DFT results

molybdenum(110)–barium oxide (001) (rock salt type) interface by r2SCAN+rVV10 → interface distance d_int 2.43 angstrom